DFT results

At the r²SCAN level, Ti$_2$CrIr$_2$CuAl$_2$ [P$\bar{4}$m2, No. 115] shows an abs(m$_{spin}$) on Cr (SOC) of 2.54 μ_B.
At the r²SCAN+rVV10 level, Na$_2$SrNpTe$_4$ [P2/m, No. 10] shows an abs(m$_{spin}$) on Np (SOC) of 3.14 μ_B.